At the DFT-PBEsol level, InBN2 (space group P-4m2) shows a formation energy of -0.12 eV per atom.